Computed values

rVV10 run on Te3Ti [P2_1/m] finished: B0 = 35 GPa
PBEsol run on RaSrMgMoO6 [F-43m] finished: B0 = 133 GPa
PET-MAD-S 1.6 (machine-learned potential) run on Ge6IrPtSr2 [Amm2] finished: B0 = 81 GPa
PET-MAD-S 1.6 (machine-learned potential) run on CaIn5Li [P4/mmm] finished: B0 = 36 GPa
PBEsol run on pyrite-type PdSe2 finished: B0 = 98 GPa
PBEsol run on Fe3Mn5N2 [I4/mmm] (remark: doubtful) finished: B0 = 245 GPa
BEEF-vdW run on BBe2F2FrO3 [R32] finished: B0 = 54 GPa
PBEsol run on K6B2As3P [P1] finished: B0 = 19 GPa
PBEsol run on Ca2OSc2Si2 [I4/mmm] finished: B0 = 75 GPa
PBEsol run on ordered InSb0.5As0.5 [P-4m2] finished: B0 = 49 GPa
PBEsol run on Al2CaS4 [Cccm] finished: B0 = 44 GPa
r2SCAN run on zinc-blende BiIn finished: B0 = 36 GPa
PET-MAD-S 1.6 (machine-learned potential) run on F6PTl [R-3] finished: B0 = 21 GPa
PBEsol run on IrRhZnGa [F-43m] finished: B0 = 229 GPa
rVV10 run on H3I3S3TiZr2 [Cm] finished: B0 = 46 GPa
PBEsol run on IKO6Sr2 [R-3] finished: B0 = 60 GPa
PBEsol run on AgHg2AlTe4 [I-42m] finished: B0 = 46 GPa
PBEsol run on Au5MgSr [I-4m2] finished: B0 = 101 GPa
PET-OMAD-S (machine-learned potential) run on Ni2PtTe6 [R-3] finished: B0 = 60 GPa
GFN1-xTB (tight binding) run on Al4AsNP2 [Amm2] finished: B0 = 71 GPa
PBEsol run on MoSi4V [C2/m] finished: B0 = 202 GPa
HSE06 run on Au5Mn [P-62m] finished: B0 = 133 GPa
HSE06 run on Lu2NaNbO6 [R3] finished: B0 = 109 GPa
PBEsol run on ordered In0.5Al1.5NAs [P3m1] finished: B0 = 98 GPa
PET-OMat-S (machine-learned potential) run on AuGa5Te8 [P-42m] finished: B0 = 28 GPa
PBEsol run on AgAu4Ti [C2/m] finished: B0 = 161 GPa
PET-OMAD-S (machine-learned potential) run on Cu2InPd [P4/mmm] finished: B0 = 135 GPa
PET-MAD-S 1.6 (machine-learned potential) run on ordered Sr0.75Ca0.25O [Cmmm] finished: B0 = 93 GPa
PBEsol run on Al4CuNi5 [P4/mmm] finished: B0 = 178 GPa
PBEsol run on ordered In0.2Al0.8Sb0.2As0.8 [Imm2] finished: B0 = 64 GPa
SevenNet-l3i5 (machine-learned potential) run on AgAs2BaZn [I-4m2] finished: B0 = 54 GPa
PET-MAD-S 1.6 (machine-learned potential) run on Au3Cu5 [Cmmm] finished: B0 = 138 GPa